DFT results

Bi₃LaPd₁₂ (No. 123) was studied in DFT (r2SCAN), where its formation energy per atom equals -0.36 eV/atom.
CdNpO₆Rh (No. 163) was studied in DFT (r2SCAN), where its formation energy per atom equals -1.89 eV/atom.
Within DFT (r2SCAN), Zr (No. 166) is found to have a formation energy per atom of 0.04 eV/atom.
Within DFT (r2SCAN), AgLa₂Mg₃ (No. 25) is found to have a formation energy per atom of -0.14 eV/atom.